First-principles data

Within r2SCAN+rVV10, the reaction N-SiH2(NEt2)* + NH2 → N-SiH2(NEtCHMe)* + NH3 (hydrogen abstraction by a radical; following N-H* + SiH2(NEt2)2 → N-SiH2(NEt2)* + HNEt2; the grafted Si is bonded to one NH of the surface) on (0001) face of β-Si<sub>3</sub>N<sub>4</sub> bearing 6.0 NH<sub>2</sub> and 6.0 NH per 100 Å² (slab area 1.50 nm² per cell) (remark: charges from the smooth valence density) is found to have a transition-state Bader charge of the reacting carbon atom of 0.37 e, a transition-state Bader charge of the reacting hydrogen atom of 0.17 e and a transition-state Bader charge of the reacting nitrogen atom of -0.98 e.